Compound; Symmetry; System; Theory; Remark; Result
F/Al3Ti(110) adlayer system with atomic F on the Al termination; -; 1.4 nm² cell; RPBE//rev-vdW-DF2; "not checked against measurements; the surface itself rearranges; lies above a mixture of thinner and denser layers in rev-vdW-DF2"; "average formation energy per adsorbate at a coverage of 6.4 nm⁻², relative to gas-phase F2 -4.04 eV; average formation energy per adsorbate at a coverage of 8.6 nm⁻², relative to gas-phase F2 -4.05 eV; average formation energy per adsorbate at a coverage of 10.7 nm⁻², relative to gas-phase F2 -4.07 eV"
polar orthorhombic (Pca21) Hf0.5Zr0.5O2 with Mg on 3.12% of the cation sites and compensating vacancies on 1.56% of the O sites; -; (001) film at +2% biaxial strain, one quasi-random Zr16Hf15MgO63 cell, uniform polarization reversal with the polar and spacer layers swapping roles; r2SCAN+rVV10; "this method missed its lab check; the path passes a structure below both polar states; real films switch at far lower fields"; "ideal coercive field from the steepest point of the switching energy profile, forward 33.6 MV/cm; intrinsic switching field from the maximum slope of the energy path, backward 22.2 MV/cm"
Se-site P in free-standing InSe single layer; -; -; rev-vdW-DF2; such values missed their lab check; "(0/+) thermodynamic transition level above the valence band edge 0.26 eV; (0/+) thermodynamic transition level below the conduction band edge 1.20 eV; charge-state transition energy E(+1/0) on the absolute vacuum scale -5.90 eV; (-/0) thermodynamic transition level above the valence band edge 0.80 eV; (-/0) thermodynamic transition level below the conduction band edge 0.66 eV; charge-state transition energy E(0/-1) on the absolute vacuum scale -5.36 eV"
CNH2(a) → NH2(a) + C(a) on PtSi(011) (Si termination, b < a < c); -; -; rev-vdW-DF2; "this method missed its lab check; the surface itself rearranges; a much lower path may exist"; transition-state energy relative to the adsorbed reactant 1.69 eV
OsSi; Pm-3m; carbon interstitial; RPBE; not checked against measurements; "E_f − E_f,min for C sites, Os-rich limit bounded by zero native defect formation energy 1.24 eV; E_f − E_f,min for C sites, Si-rich limit bounded by zero native defect formation energy 1.09 eV; relative formation energy of C (most stable site = 0) at chemical potentials midway between the two limits 0.30 eV"
amorphous Si3N4 with 4.3×10¹⁴ cm⁻² NH2 and 4.3×10¹⁴ cm⁻² NH; -; "reaction Hhfac → hfac* + H* (by O-H scission, opening one of the surface's Si-N bonds; Hhfac = hexafluoroacetylacetone (enol)), 1.16 nm² cell, gas at 10 Pa"; transition-state theory on ωB97M-V//r2SCAN+rVV10; "r2SCAN+rVV10 missed its lab check on sticking probabilities; its edge-sharing tetrahedra may be unusually reactive; one patch of a glass that a learned potential made; the product can fall back, so it assumes a further step that takes 1 s; the slab has a lower form; with estimated vibrations"; "log10 of the net turnover frequency in s⁻¹ at 150 °C, neglecting competing reactions -4.0; log10 of the net turnover frequency in s⁻¹ at 250 °C, neglecting competing reactions -5.9; log10 of the net turnover frequency in s⁻¹ at 350 °C, neglecting competing reactions -7.2; log10 of the net turnover frequency in s⁻¹ at 450 °C, neglecting competing reactions -8.1"
cuprite (Cu2O); -; tungsten substituting for copper; DFT-HSE06; -; lowest charge state that is stable -1 e
wurtzite GaN; -; fluorine interstitial adjacent to a vacant gallium site, charge +1, spin 3/2, about C3v symmetry, nucleus: Ga with 4 N at 1.93 to 1.94 Å, 1.93 Å from the atom with the most spin, mean of 3 alike; DFT-HSE06; "a state with opposed spins is lower; the ground state is unsure; the isotropic part lacks core polarization"; "smallest-magnitude principal value of the ⁶⁹Ga hyperfine tensor -30.6 MHz; middle principal value of A(⁶⁹Ga) by magnitude -33.7 MHz; gallium-69 hyperfine parameter along the principal axis of strongest coupling -34.8 MHz"